Calculations on SiH3N(CH3)2 adsorbed on Si-terminated Mo3Si(110) precovered with 14.8 F per nm² (1.35 nm² cell) with rev-vdW-DF2 (remark: the surface itself rearranges; the layer rearranges into a lower form than its reference; an adsorbed state may be short-lived; it may split as it lands; may include a further rebuilding of the surface) yield a minimum adsorbate–surface H–Mo distance of 2.04 angstrom, a C–N bond length in the adsorbate of 1.46 angstrom, a N–Si bond length in the adsorbate of 1.71 angstrom and a longest Si–H bond in the adsorbed species of 1.62 angstrom.